DFT (r2SCAN) predicts that indium-doped 3C-SiC (F-43m) with [In_C] = 7.6×10²⁰ cm⁻³ (1.56% of that sublattice) (regularly spaced neutral dopants, constrained to the pristine r2SCAN cell, no SO coupling) (remark: not checked against measurements) has a calculated mean energy of the minority-spin In p level in the gap (above the valence band edge) of 1.63 eV, a calculated bottom of the minority-spin In p level in the gap (above the valence band edge) of 1.27 eV, a calculated top of the minority-spin In p level in the gap (above the valence band edge) of 1.89 eV, a filling of the minority-spin In p level in the gap of 67 % and a share on In of the minority-spin In p level in the gap of 31 %.